| compound | space group | case | method | result |
|---|---|---|---|---|
| SrRuO3 (SRO) | No. 11 | (001) surface, top layer O, then RuO, from the bulk band edges | DFT-HSE06 | electron affinity 3.32 eV |
| Zr2MoO6 | P-1 | (201) surface, ending in Zr2MoO6 over Zr2MoO6 | r2SCAN+U | offset of occupied surface levels above the VB edge 0.28 eV; lowest empty surface level below the bottom of the conduction band 0.13 eV; isotropic part of the surface stress tensor (positive for tension) 1.5 N/m |
| Y2Si2O7 | Pnma | (100) surface, ending in 2 O over Si | DFT-r2SCAN | surface energy per unit area 1.07 J m⁻² |
| PuCu2Si2 | No. 139 | (101) surface, top layer Cu, then Si and, on the other side, top layer Pu, then Cu | DFT-r2SCAN | mean E_surf 1.73 J m⁻²; tensile surface stress averaged over both faces and all in-plane directions 0.5 N/m |